| Crystal | Symmetry | Method | Workfunction [eV] |
|---|---|---|---|
| monoclinic Nb2VC2(10-1) | C2/c | DFT-r2SCAN | 3.87 |
| tetragonal FeNi8(301) | I4/mmm | DFT-r2SCAN | 4.94 |
| monoclinic ScMo2O6(11-1) | P2_1/c | DFT-r2SCAN | 4.58 |
| tetragonal Fe3Co(211) | P4/mmm | DFT-r2SCAN | 4.34 |
| orthorhombic Pd5Sn(023) | Cmme | RPBE | 4.76 |
| tetragonal ZrZn2Sn(111) | P4/mmm | DFT-r2SCAN | 4.34 |
| tetragonal NbZn2Ga(111) | P4/mmm | r2SCAN+rVV10 | 4.67 |
| orthorhombic CaPdCu(101) | Imma | DFT-r2SCAN | 2.85 |
| Cu3Au-type TiIr3(111) | - | DFT-r2SCAN | 5.01 |
| monoclinic Ta4CN(100) | C2/m | DFT-r2SCAN | 4.94 |
| CrB-type LaGa(010) | - | r2SCAN+rVV10 | 2.63 |
| rhombohedral Nd2GaTe(10-17) | R-3m | DFT-r2SCAN | 3.84 |
| orthorhombic ThMoSi2(101) | Pnma | r2SCAN+rVV10 | 3.63 |
| hexagonal Tb10In3Sb3(10-12) | P-62m | r2SCAN+rVV10 | 3.61 |
| orthorhombic La3Cu4Ge4(121) | Immm | DFT-r2SCAN | 3.55 |
| monoclinic La2C2Te(101) | C2/c | r2SCAN+rVV10 | 2.82 |
| orthorhombic MnFe2B4(114) | Immm | DFT-r2SCAN | 4.62 |
| monoclinic Au8Zn2Sb(112) | C2/m | DFT-r2SCAN | 4.89 |
| tetragonal Y4HfN5(130) | I4/m | DFT-r2SCAN | 1.75 |
| hexagonal Nd5GaBi3(0001) | P6_3/mcm | r2SCAN+rVV10 | 2.92 |
| orthorhombic Ru2SiB2(061) | Cmmm | DFT-r2SCAN | 4.90 |
| orthorhombic Ti2Ge3(111) | Cmce | DFT-r2SCAN | 4.49 |
| rhombohedral Tl3S4(0001) | R-3m | r2SCAN+rVV10 | 6.00 |
| tetragonal Ta4GeB(102) | P4/nbm | DFT-r2SCAN | 4.17 |